monoclinic Cd₄MgZnSe₅Te [Cm]; r²SCAN-L (remark: doubtful: it includes the strain energy of another functional's geometry); alloy formation enthalpy from the Cm parent compounds Cd₄Zn₂Se₅Te and Cd₄Mg₂Se₅Te: 8.950 meV/atom